First-principles data

crystal	space group	case	method	remark	principal ⁶⁷Zn hyperfine value (smallest in size) [MHz]	principal ⁶⁷Zn hyperfine value (middle in size) [MHz]	principal ⁶⁷Zn hyperfine value (largest in size) [MHz]
zincite (ZnO)	-	P on the O site, charge 0, spin 1/2, about C1 symmetry, nucleus: Zn with 3 O at 1.94 to 1.97 Å and 1 P at 2.27 Å, 2.27 Å from the atom with the most spin	HSE06	the isotropic part lacks core polarization	10.1	11.0	27.8
InGaZnO4	P2/m	Zn–Zn defect pair (Zn_Ga–Zn_Ga), Ga and Zn ordered in rows, charge -1, spin 1/2, about Cs symmetry, nucleus: Zn with 4 O at 1.96 to 2.00 Å, 2.0 Å from the atom with the most spin	HSE06	the isotropic part lacks core polarization	-16.1	-16.5	-20.1